Computed values

DFT-PBEsol gives trigonal Cs$_{2}$La$_{2}$SSe$_{3}$ [No. 156] an electron effective mass of 0.59 m_e.
DFT-PBEsol gives NaAsF6 [R-3] an electron effective mass of 1.02 m_e.
vdW-DF-cx predicts that monoclinic SrN$_{3}$F [No. 11] has an electron effective mass of 1.49 m_e.
OFR2 gives Sr4SeS3 [Pm-3m] an electron effective mass of 0.41 m_e.